crystal  symmetry  system  functional  remark  result
amorphous In-Zn oxide (In:Zn = 5:1)  -  O atom (bonded to 3 In and 1 Zn; 3.86 Å from the defect) at interstitial H (charge +1; as a hydroxyl; nearest metals Zn at 2.5 Å, In at 2.6 Å, In at 2.7 Å, In at 2.9 Å and In at 3.1 Å)  r2SCAN meta-GGA  not checked against measurements; a learned potential made the glass; without the cell's charged background, about 0.2 eV higher per unit of positive charge; with the core hole its sign may differ  O 1s binding energy shift in the initial-state approximation, relative to the O mean in the pristine film 0.08 eV; O 1s binding energy shift without final-state effects, relative to the same atom in the absence of the defect -0.08 eV
interstitial H in amorphous In-Ga-Mg oxide (In:Ga:Mg = 1:1:1)  -  154-atom sample no. 1, Fermi level at the conduction band minimum, against ½H2  HSE06 (relaxed in HSE06)  a learned potential made the glass; the activation energy is too high, to judge by measurements on In-Ga-Zn oxides; corrected for the glass's own relaxation  sum of the lowest formation energy and the long-range migration barrier, charge +1 0.74 eV
hydroxylated α-quartz SiO2(0001) (9.7 geminal OH/nm²)  -  B atom (bonded to 3 H, and to O of the surface) of intact adsorbed BH3, coverage 0.70 per nm²  r²SCAN on r²SCAN+rVV10 geometries  -  ground-state Bader charge of B 1.88 e; Bader charge on B in the core-hole state, including the charge of the hole 0.23 e; screening electrons gained by the adsorbate with the core hole (Bader count, which overstates charge transfer) 0.35
aqueous [Cr(C6H5O7)(OH)(H2O)2]⁻ ion  -  octahedral, quartet, ligand bound by 1 alcohol O and 2 carboxyl O, protonated at carboxyl O; ligand, in any protonation state: citrate  B3LYP-D4/C-PCM with 12 explicit outer waters  -  average Cr–O_alc distance 1.934 angstrom; Cr–O(ligand carboxyl) bond distance (mean) 1.998 angstrom; Cr–O(H) bond length (avg.) 1.945 angstrom; average Cr–OH₂ bond length 2.041 angstrom; number of H-bonds donated to outer-shell waters 4; H-bond count with outer waters (solute as acceptor) 8
elemental tantalum  Im-3m  kink in the [001]-directed step bounding the (110) terrace, unreconstructed, from the vicinal (10 5 -1) surface with kinks 8.2 Å apart and terraces 7.0 Å wide, mean over the Ta atoms with 10 neighbours within 3.41 Å  DFT (PBEsol)  -  outward relaxation perpendicular to the vicinal surface relative to the bulk-terminated position -0.03 angstrom; average change from bulk in the lengths of bonds to neighboring atoms -1.1 %; mean energy of the filled d states (EF set to zero) -1.62 eV
Co(CO)4 on the Co/Si-terminated CoSi(100) surface at an initial Si adatom coverage of 13.7 nm⁻²  -  1.17 nm² cell  r²SCAN+rVV10//rev-vdW-DF2  the same calculation in rev-vdW-DF2 missed its lab check on clean surfaces; the surface itself rearranges; the slab's lower magnetic state isn't used  chemisorption or physisorption energy (negative if bound) -2.41 eV
Zn on Hf's site near the interface of amorphous HfO2 on amorphous InGa3Zn2O8  -  0.1 Å into the amorphous InGa3Zn2O8 from interface 1, at a site bonded to 6 O  HISS  one site in one model; the glass itself may hold the carrier; includes a wider rearrangement of the stack; involves a charge at which the stack's own anions bond to each other; not converged with the cell's size; the same calculation in HSE06 missed its lab check  ε(+2/+1) − E_VBM, a-InGa3Zn2O8 0.70 eV
As replacing Ga near the interface of Al2O3 on As-terminated GaAs(001)  -  2.5 Å into the GaAs from interface 2, the lower As-terminated (001) face of GaAs against Al2O3, at a site bonded to 4 As  HISS  one site in one model; the same calculation in HSE06 missed its lab check  U_eff = E(q+1) + E(q−1) − 2E(q) at q = +1 0.09 eV
amorphous indium-zinc oxide (1:5 In:Zn)  -  Zn atom (bonded to 5 O; 3.47 Å from the defect) at interstitial H (charge -1; as H on metal; nearest metals Zn at 1.7 Å, In at 1.9 Å, Zn at 2.7 Å, Zn at 2.8 Å and Zn at 3.0 Å)  HSE06 on r²SCAN geometries  such values missed their lab check; a learned potential made the glass; usually not the lowest form at this charge; includes a lasting rearrangement of the glass; the sign means little, as η is near 1  nuclear quadrupole coupling constant C_Q of ⁶⁷Zn -12.1 MHz
AlH3(N(CH3)3) adsorbed on Al-terminated Al3Ti(110) precovered with 3.6 CH3CH(CH3)O per nm²  -  1.4 nm² cell  RPBE//rev-vdW-DF2  the same calculation in rev-vdW-DF2 missed its lab check on clean surfaces; the layer rearranges into a higher form than its reference, and a lower one may exist  chemisorption or physisorption energy (negative if bound) 1.32 eV; E_ads − E_ads(clean surface), positive if weaker 1.95 eV
Hf0.5Zr0.5O2, polar orthorhombic phase (Pca21)  -  clamped to the polar phase's (101) plane at 0% biaxial strain, in its own lowest orientation, one quasi-random Hf16Zr16O64 cell  HSE06 on r²SCAN+rVV10 geometries  not checked against measurements  top of the occupied states relative to that of the polar orthorhombic Pca2_1 film, anion-aligned 0.00 eV; CBM position referenced to the CBM of the polar Pca21 film, using anion alignment 0.00 eV
interstitial O near the a-ZrO2/a-Al2O3 interface  -  2.7 Å into the amorphous ZrO2 from interface 1, bonded to 1 Al + 1 O at charge +2, bonded to 3 Al at charge -2  HSE06 hybrid DFT  one site in one model; includes a wider rearrangement of the stack; the defect moves or rebonds away from this site; not converged with the cell's size; its depth differs with its charge; this method missed its lab check  ε(0/-2) − E_VBM, a-ZrO2 1.76 eV; conduction band minimum of amorphous ZrO2 minus the (0/-2) charge transition level 3.30 eV; ε(0/-2) − E_VBM, a-Al2O3 1.81 eV; conduction band minimum of amorphous Al2O3 minus the (0/-2) charge transition level 3.63 eV
missing O atom near the interface of amorphous HfO2 with amorphous Al2O3  -  0.9 Å into the amorphous HfO2 from interface 1, at a site bonded to 1 Al + 2 Hf  HSE06 hybrid DFT  one site in one model; the defect moves or rebonds away from this site; not converged with the cell's size; a lower structure may be missing; this method missed its lab check; includes rebonding  mass-weighted distortion ΔQ (+2/0) 24.3 amu^½ Å
Si0.5Ge0.5(100)-(2×1) with the dangling bond of every dimer atom saturated by one H  -  Cl atom (in Cl3Ti; bonded to Ti; one of 3 alike) of the adsorbed product of the step Si-H* + TiCl4 → Si-TiCl3* + HCl, coverage 0.82 per nm²  HSE06 ΔSCF on r²SCAN+rVV10 geometries  not checked against measurements; one random arrangement of the alloy; the product may have lower forms; less sure, as electrons probably drifted into a level that the hole pulls down  ΔBE(Cl 2p3/2) vs. Cl bonded to Ti in TiCl4(g) -2.17 eV
gas-phase reaction Sr(OEt)2 → Sr(OH)(OEt) + C2H4  -  -  PBE0-D3(BJ)  not checked against measurements  activation entropy ΔS‡ at T = 298 K and p = 1 bar for a single step 1 J/(mol K)
CoSi2  Fm-3m  randomly placed S atoms on Si sites, 2.9 per 100 lattice sites, or 4% of the Si sites, atoms at rest, averaged over directions  PBEsol + Kubo-Greenwood  the extrapolation to zero broadening is over 20% unsure  ρ0 11.2 μΩ·cm; residual resistivity per unit defect concentration 3.9 μΩ cm per % of sites
amorphous multicomponent oxide with In, Ga and Zn cations in a mole ratio of 3:2:1  -  O atom (neighbours Ga at 1.85 Å (which has 4 O), In at 2.15 Å (5 O), In at 2.28 Å (6 O)), defect-free, quenched sample 6, 1 eV broadening, energy scale calibrated to ZnO's measured peak  r²SCAN with a full core hole  not checked against measurements; a learned potential made the glass  O K-edge absorption cross section at the 1st of 2 peaks 1.17 Mb; cross section at the 2nd of 2 maxima in the O K-edge NEXAFS 0.89 Mb
Ru(cyclo[CCHCHCHCH])* dissociation on Al/Ru-terminated RuAl(110) (yielding Ru* + cyclo[CCHCHCHCH]*)  -  -  rev-vdW-DF2  this method missed its lab check; an adsorbate's ring lies on the surface, and has nearly left its metal; no saddle, and the path may rise further  maximum energy along the proposed reaction path, relative to the adsorbed reactant 1.64 eV
cubic scandium sesquioxide  -  pair made of Al at the Sc position and F at the O position, in its lowest form at each charge  HSE06 hybrid DFT  the supercell may bias an open shell's anisotropy; not checked against measurements  change in defect formation energy at -1.5% volumetric strain under hydrostatic deformation, charge state 0 -96 meV; change in defect formation energy at +1.5% volumetric strain under hydrostatic deformation, charge state 0 87 meV; ΔEf at -2% biaxial strain in the (001) plane, lowest-energy defect orientation, q = 0 -158 meV; formation energy at -1% strain under [110] uniaxial stress relative to the unstrained crystal, charge state 0, energetically most favourable orientation -52 meV; formation energy at +1% strain under [110] uniaxial stress relative to the unstrained crystal, charge state 0, energetically most favourable orientation 6 meV
alpha-AlF3 (01-12), 6-fold coordinated site  -  reaction Al* + 3 F* + Hhfac(g) → Al vacancy + AlF2(hfac)(g) + HF(g) at a top Al atom (originally bonded to 6 F), 1.92 nm² cell  ωB97M-V//r²SCAN+rVV10  r2SCAN+rVV10 missed its lab check on which materials etch  overall ΔE per removed atom 4.59 eV
layered hexagonal (held flat) GaN with Ca on 4.17% of the cation sites and Ge on 4.17% of the cation sites  -  stress-free, one quasi-random Ga44Ca2Ge2N48 cell  r2SCAN meta-GGA  not checked against measurements  energy difference from the wurtzite phase, E − E_wurtzite 470.3 meV per formula unit
TaTiN2  I41/amd  interstitial In diffusion, an ordered alloy  PBEsol on r²SCAN geometries  not checked against measurements  diffusion barrier along [100] 1.76 eV; 3D migration barrier 2.42 eV; dissolution energy of In at the rate-limiting saddle point (reference: bulk indium) 14.77 eV; energy of the true interstitial relative to the lowest-energy configuration, in which it occupies a host site 0.28 eV; diffusion barrier between interstitial sites, excluding paths that rest on a host atom's site 1.82 eV
reactant complex of the gas-phase abstraction Rh(EtCp)(chd) + F → Rh(cyclo[CH2CHCHCHCHCH])(EtCp) + HF  -  doublet; chd: 1,3-cyclohexadiene  r²SCAN-D4//ωB97X-D3(BJ)  not checked against measurements  ΔH(298 K) relative to separated reactants -259.8 kJ mol⁻¹
gaseous IF4  -  name: iodine tetrafluoride  binary-encounter-Bethe (BEB) theory on G0W0 levels//ωB97X-D3(BJ)  not checked against measurements  ⟨σ_ion v⟩ for Maxwellian electrons at kT_e = 2 eV 3.7e-17 m³/s; ⟨σ_ion v⟩ for Maxwellian electrons at kT_e = 3 eV 5.2e-16 m³/s; ⟨σ_ion v⟩ for Maxwellian electrons at kT_e = 5 eV 5.3e-15 m³/s; ⟨σ_ion v⟩ for Maxwellian electrons at kT_e = 10 eV 4e-14 m³/s